Simulation summary

ωB97M-V/SMD//B3LYP-D4 predicts that the third transition state in the aqueous cleavage of the Si-N bond of Si(NH2)3-NHSiF3 (a cluster model of silicon nitride) by HF with H3O⁺ (3 further explicit waters, etchant at 1 mol/L, its parts already together, associative path; at this point: H transfer) has a Wiberg bond order between the central Si and the leaving N of 0.74, a partial charge on the central Si from IAO population analysis of 1.77 e and a leaving N atom charge (IAO) of -1.21 e.